Sr<sub>5</sub>As<sub>2</sub>OSe in Cmc2<sub>1</sub>; DFT-HSE06; calculated minimum direct band gap: 1.69 eV; calculated E<sub>g</sub>^SOC: 1.60 eV
FeInO3 in R-3; DFT-HSE06; calculated minimum direct band gap: 3.59 eV
C<sub>2</sub>H<sub>8</sub>Br<sub>2</sub>Si<sub>2</sub> in Pbca; DFT-HSE06; calculated minimum direct band gap: 6.00 eV; calculated E<sub>g</sub>^SOC: 5.95 eV
CaBiNiO5 in P21/c; r²SCAN+U; calculated minimum direct band gap: 1.23 eV; calculated E<sub>g</sub>^SOC: 1.24 eV
AlMoF<sub>6</sub> in Fm-3m; r²SCAN+U; calculated minimum direct band gap: 4.62 eV
Ti5V(PO4)6 in P1; DFT-HSE06; calculated minimum direct band gap: 1.45 eV
PdP3O9 in Cc; DFT-HSE06; calculated minimum direct band gap: 2.42 eV
BaV<sub>3</sub>(BO<sub>3</sub>)<sub>4</sub> in P1; DFT-HSE06; calculated minimum direct band gap: 1.30 eV